Simulation summary

When Ca2ScIr4Ge3 [P-4m2] is calculated with DFT (r2SCAN), the L* (CIELAB colour) is 74, the CIELAB red-green coordinate a* is 2, the b* coordinate in CIELAB colour space is 0.00 and the chroma (C*ab) is 2.